DFT results

DFT-PBEsol gives InGa₂NAs₂ (#44) a polycrystalline transverse sound velocity of 2.625 km/s and a θD from the mean sound velocity of 322.0 K.
DFT-PBEsol gives Cd₂SnS₃ (#71) a polycrystalline transverse sound velocity of 2.348 km/s and a θD from the mean sound velocity of 283.5 K.
DFT-PBEsol gives ZrTa₂VSi₂ (#8) a polycrystalline transverse sound velocity of 3.437 km/s and a θD from the mean sound velocity of 452.4 K.
DFT-r2SCAN predicts that GaAl₂Sb₃ (#20) has a polycrystalline transverse sound velocity of 2.675 km/s and a θD from the mean sound velocity of 286.7 K.